Calculations on manganese replacing zirconium (Mn_Zr) in ZrTe (P-6m2) (1 in every 18 substituted) with DFT (r2SCAN) yield a substitutional energy of 2.04 eV.
Calculations on platinum replacing tellurium (Pt_Te) (site 3 of 5) in Ga7Te10 (R32) (1 in every 20 substituted) with optB88-vdW yield a calculated widest band gap in the vicinity of the Fermi level of 0.688 eV and a calculated highest occupied to lowest unoccupied eigenvalue gap of 0.688 eV.